Calculated properties

- Sb4Te2Se (space group C2/m), V_Te× defect (site 1 of 2), 42 atoms/cell: B1WC (remark: doubtful) calculated widest gap near the Fermi level 0.312 eV, calculated gap between filled and empty levels 0.312 eV
- InGa4NAs4 (space group R3m), (11-20) surface, 7.8 Å film: HSE06 calculated smallest direct gap 1.554 eV
- Pt2Cu (space group P-1), V_Cu× defect (next to 2 Cu and 10 Pt), 36 atoms/cell: HSE06 density of states within about 0.4 eV of the Fermi level 0.572 states/eV per atom
- V6CrGa (space group Pm-3): HSE06 density of states within about 0.4 eV of the Fermi level 0.717 states/eV per atom
- PbAt2 (space group R-3m), two-dimensional crystal, 1 layer thick: rev-vdW-DF2 electron affinity 4.04 eV
- B2 PdCu, Sn_Cu defect, sublattice concentration 1/16: MS1 (remark: doubtful: it includes the strain energy of another functional's geometry) substitution energy -2.18 eV
- CaO4Cl2 (space group Ccce), two-dimensional crystal, 2L: HISS calculated smallest direct gap 5.614 eV
- YScSe2(10-10) surface (space group P-3m1), 9.9-Å-thick slab: LDA work function 3.80 eV
- TlHfSe2Cl(010) surface (space group P2_1/m), 11.3-Å-thick slab: N12 electron affinity 3.61 eV
- Ti2Pt3S5Se5 (space group P1), Ta substituting for Ti (next to 3 S and 3 Se), 1 in 4: r²SCAN+D3(BJ) lattice constant a 3.561 Å, lattice constant b 8.376 Å, lattice constant c 10.96 Å, mean distance from the doped site to its 6 nearest neighbours 2.515 Å, change in volume per atom 0.104 %
- Si4C (space group C2), Bi_Si defect (site 4 of 5), sublattice concentration 1/32: HSE06 calculated widest gap near the Fermi level 0.721 eV, calculated gap between filled and empty levels 0.000 eV; vs experiment: Si0.8C0.2 (alloy, amorphous): band gap = 2.0 eV (film, plasma-deposited from SiH4 and C2H4)
- Ta5Sb4 (space group I4/m), (001) surface, 3.5 Å film: HSE06 work function 4.16 eV
- Co5IrPd6 (space group Cm), distant dopant pair: PET-OMat-S (machine-learned potential) interaction energy of the pair (negative for attraction) 0.233 eV
- YHfP2, (11-20) film, about 8 Å thick (on the ordered crystal's own axes): PBEsol lattice constant a 6.556 Å, lattice constant b 6.627 Å, mean distance to the nearest neighbour 2.566 Å, height between the outermost atoms 5.954 Å
- HfNbCSn(11-20) surface (space group P-3m1), 6.5-Å-thick slab: HSE06 work function 3.70 eV
- Zr3InC (space group Pm-3m), B_i× defect, vs. pure elements, 40 atoms/cell: HSE06 (remark: doubtful: it includes the strain energy of another functional's geometry) formation energy 0.19 eV
- RbBaBr3 (space group Pmmn), (100) surface, 4.9 Å film: HSE12s calculated band gap 5.19 eV
- ordered Sn0.5Ge0.5Te(100) surface (space group Fdd2), 15.1-Å-thick slab: LDA ionization energy 4.78 eV
- InGaAl2P4 (space group P-4m2), Pb substituting for Al (site 3 of 3), 1 in 8: BLYP (remark: doubtful: it includes the strain energy of another functional's geometry) substitution energy 2.81 eV
- TiTaV2O6 (space group R3), W_V defect (site 1 of 2), sublattice concentration 1/8: r²SCAN lattice constant a 5.071 Å, lattice constant c 14.54 Å, mean distance from the doped site to its 6 nearest neighbours 2.120 Å, change in volume per atom -0.187 %
- baddeleyite-type TaNO, Re_Ta defect, sublattice concentration 1/8: r²SCAN lattice constant a 4.988 Å, lattice constant b 5.027 Å, lattice constant c 5.185 Å, mean distance from the doped site to its 7 nearest neighbours 2.076 Å, change in volume per atom -0.473 %
- γ′-TiCo3, Bi_Ti defect, sublattice concentration 1/8: WC (remark: doubtful) net spin moment of the cell 18.52 μB
- NbPt2 (space group Immm), Cr_Nb defect, sublattice concentration 1/9: r²SCAN density of states within about 0.4 eV of the Fermi level 0.542 states/eV per atom, spin polarisation near the Fermi level 1.31 %, largest spin moment on one atom 3.043 μB
- MoRu6Al5 (space group Immm): PET-OMAD-S (machine-learned potential) volume 13.4 Å³ per atom